Simulation summary

TiNiPd2 in P4/mmm, at 6 GPa; DFT-PBEsol; computed band gap: 0.0 eV
GeHfSe4 in I41/a, +1.2% strain applied along the [100] axis; DFT (r2SCAN); D(E) averaged from about 0.4 eV below to about 0.4 eV above EF: 0.239 states/eV per atom; energy difference ΔE with respect to the unstrained lattice: 1.074 meV per atom; uniaxial stress σ (positive in tension): 1.226 GPa
NiTaTi in Fmmm; DFT-PBEsol; formation energy: -0.3 eV/atom
HfPtCu2 in P4/mmm; DFT-PBEsol; elastic stiffness coefficient c13: 140.2 GPa; elastic stiffness coefficient c33: 194.1 GPa; elastic stiffness coefficient c44: 28.66 GPa; Poisson's ratio from the Hill-averaged bulk and shear moduli: 0.411; polycrystalline P-wave velocity: 3.935 km/s; polycrystalline transverse sound velocity: 1.529 km/s
TiSi3O8 in Pmmm; DFT-PBEsol; K0: 268 GPa
ordered In0.75Al0.25Sb0.75As0.25 in Pmm2; PBEsol+D3; formation energy: -0.1 eV/atom
Ba2HfS2Se2 in I4/mmm, biaxial ε∥ = +1.2%, (001) plane; DD-r²SCANH; computed band gap: 1.8 eV
AuZr4 in I4/mmm; r²SCAN+SOC; D(E) averaged from about 0.2 eV below to about 0.2 eV above EF: 0.894 states/eV per atom